Within PBEsol, Ge<sub>3</sub>Sn<sub>2</sub>C<sub>3</sub> in Fmm2, orthorhombic (remark: without LO-TO splitting) is found to have a highest phonon wavenumber at q = 0 (without LO–TO splitting) of 612 1/cm. Zr<sub>4</sub>CN<sub>2</sub>O in P2/m, monoclinic was studied in PBEsol (remark: without LO-TO splitting), where its highest phonon wavenumber at q = 0 (without LO–TO splitting) equals 611 1/cm.